Simulation summary

Formula  Space group  Case  Functional  Remark  Result
Ca3Pt6B2Si  C2/m  neutral B interstitial, 36-atom cell, from the pure elements  MACE-MPA-0 (machine-learned potential)  -  formation energy E_f 1.85 eV
TiNb₄Mo₅  P4/mmm  -  r²SCAN+rVV10+SOC  doubtful: it includes the strain energy of another functional's geometry  enthalpy of formation -0.10 eV per atom